M06 gives ordered InP0.6Sb0.4 (I-4m2) a calculated smallest valence-to-conduction band gap at the same k-point of 0.627 eV.